Simulation summary

crystal; system; functional; remark; result
TiN(111), with a full layer of O in the places of the next N, and H on one O in three, carrying the product of O-H* + WCl5 → O-WCl4* + HCl; reaction WCl4* + H2 → WHCl3* + HCl, 0.93 nm² cell; RPBE//r2SCAN+rVV10; "not checked against measurements; a lower path may exist; the precursor's own reaction is doubtful"; "activation barrier (from the adsorbed state) 0.90 eV; transition-state energy (relative to the separated reactants) 1.22 eV"
aminated (001) surface of monoclinic HfO2 with bridging NH2 and OH densities of 3.8 and 3.8 nm⁻², respectively; reaction N-H* + RuO4 → N-RuO3(OH)* (with one of the surface's N pulled off it and onto the Ru in the product's settled form), A = 1.06 nm² per cell; r2SCAN+rVV10; "this method missed its lab check on barriers; includes a rearrangement of the surface; the slab has a lower form"; activation barrier (from the adsorbed state) 1.56 eV
amorphous SiO2 with 4.1 OH per 100 Å² of surface; "reaction C2F3O2* + H2 → CF3COOH + H* at a full inhibitor layer of CF3COOH (bound by CF3COOH + OH* → C2O2F3* + H2O; 3.4 per nm²), A = 1.45 nm² per cell"; HSE06-D3(BJ)//r2SCAN+rVV10; "r2SCAN+rVV10 missed its lab check on layers' densities and losses; one patch of a glass that a learned potential made; the slab has a lower form"; "activation barrier (from the adsorbed state) 1.87 eV; transition-state energy (relative to the separated reactants) 1.76 eV; reaction energy (from the separated reactants to the adsorbed products) 0.51 eV; reaction energy (from the separated reactants to the separated products) 0.84 eV; desorption energy of the gaseous product 0.34 eV"